First-principles data

| Compound | Space group | Method | Result |
|---|---|---|---|
| Nb12PdGa3 | Pmmm | r2SCAN meta-GGA | mean atoms-in-molecules (AIM) charge on Nb 0.35 e; mean atoms-in-molecules (AIM) charge on Pd -1.53 e; mean atoms-in-molecules (AIM) charge on Ga -0.90 e |
| FeCo | P21/m | r2SCAN meta-GGA | mean atoms-in-molecules (AIM) charge on Fe 0.19 e; mean atoms-in-molecules (AIM) charge on Co -0.19 e |
| ordered Sr0.75Ca0.25Pd2 | R3m | r2SCAN meta-GGA | mean atoms-in-molecules (AIM) charge on Sr 1.33 e; mean atoms-in-molecules (AIM) charge on Ca 1.38 e; mean atoms-in-molecules (AIM) charge on Pd -0.67 e |
| Y6VBi2 | P-62m | r2SCAN+rVV10 | mean atoms-in-molecules (AIM) charge on Y 1.18 e; mean atoms-in-molecules (AIM) charge on V -2.89 e; mean atoms-in-molecules (AIM) charge on Bi -2.09 e |
| HoRu2Ge2 | I4/mmm | r2SCAN meta-GGA | mean atoms-in-molecules (AIM) charge on Ho 1.72 e; mean atoms-in-molecules (AIM) charge on Ru -0.67 e; mean atoms-in-molecules (AIM) charge on Ge -0.19 e |
| Ta6CoRu5 | C2/m | r2SCAN meta-GGA | mean atoms-in-molecules (AIM) charge on Ta 1.12 e; mean atoms-in-molecules (AIM) charge on Co -0.58 e; mean atoms-in-molecules (AIM) charge on Ru -1.23 e |
| Sc8PtCu2 | C2/m | r2SCAN meta-GGA | mean atoms-in-molecules (AIM) charge on Sc 1.20 e; mean atoms-in-molecules (AIM) charge on Pt -3.65 e; mean atoms-in-molecules (AIM) charge on Cu -3.00 e |
| NaBiIn4S8 | R3m | r2SCAN+rVV10 | mean atoms-in-molecules (AIM) charge on Na 0.84 e; mean atoms-in-molecules (AIM) charge on Bi 1.39 e; mean atoms-in-molecules (AIM) charge on In 1.44 e; mean atoms-in-molecules (AIM) charge on S -1.00 e |
| SrZrSb2 | R3m | r2SCAN+rVV10 | mean atoms-in-molecules (AIM) charge on Sr 1.37 e; mean atoms-in-molecules (AIM) charge on Zr 1.60 e; mean atoms-in-molecules (AIM) charge on Sb -1.48 e |
| Li2NiRh2O6 | C2/m | r2SCAN+U | mean atoms-in-molecules (AIM) charge on Li 0.91 e; mean atoms-in-molecules (AIM) charge on Ni 1.36 e; mean atoms-in-molecules (AIM) charge on Rh 1.52 e; mean atoms-in-molecules (AIM) charge on O -1.04 e |
| Zr6AgTe2 | P-62m | r2SCAN meta-GGA | mean atoms-in-molecules (AIM) charge on Zr 0.91 e; mean atoms-in-molecules (AIM) charge on Ag -1.99 e; mean atoms-in-molecules (AIM) charge on Te -1.74 e |
| V8N | P42/mnm | r2SCAN meta-GGA | mean atoms-in-molecules (AIM) charge on V 0.22 e; mean atoms-in-molecules (AIM) charge on N -1.79 e |